Calculated properties

compound; symmetry; system; method; remark; E_surf [J/m²]
Ba4SbS2; Cmcm; (110) surface, film thickness 8.9 Å; r2SCAN+D4; doubtful: it includes the strain energy of another functional's geometry; 0.54